| Formula | Symmetry | Theory | Magnetic moment [μ_B/atom] |
|---|---|---|---|
| Co6Fe3Al2In | Immm | HSE06 | 1.5 |